Task: estimate the r2SCAN+rVV10 result for Cs2AgPdBr5 (P4/mmm).
Answer: DOS effective mass m_d* of the conduction band 0.34 m_e, electron effective density of states (Nc) at 300 K 5e+18 per cm³, CB1–CB2 separation 4.37 eV, effective hole mass 0.40 m_e, valence-band density-of-states effective mass 0.77 m_e and valence-band effective DOS at 300 K 1.7e+19 per cm³

Q: What does DFT (r2SCAN) give for EuMgSi2O6 (C2/c)?
A: The DOS effective mass m_d* of the conduction band is 0.27 m_e, the electron effective density of states (Nc) at 300 K is 3.5e+18 per cm³, the energy offset of the next same-spin conduction band is 1.53 eV, the energy distance to the bottom of the conduction band of opposite spin is 0.23 eV and the VB1–VB2 splitting in the spin channel of the VBM is 0.00 eV.

Task: estimate the r2SCAN+rVV10 result for CsAg2I3 (Pnma).
Answer: DOS effective mass m_d* of the conduction band 0.31 m_e, electron effective density of states (Nc) at 300 K 4.4e+18 per cm³, CB1–CB2 separation 0.91 eV, effective hole mass 3.5 m_e, valence-band density-of-states effective mass 5.0 m_e and valence-band effective DOS at 300 K 2.8e+20 per cm³

Q: What does DFT (r2SCAN) give for Na2CuAlAs2 (Ibam)?
A: The DOS effective mass m_d* of the conduction band is 0.14 m_e, the electron effective density of states (Nc) at 300 K is 1.3e+18 per cm³, the CB1–CB2 separation is 0.38 eV, the effective hole mass is 0.42 m_e, the valence-band density-of-states effective mass is 0.60 m_e and the valence-band effective DOS at 300 K is 1.2e+19 per cm³.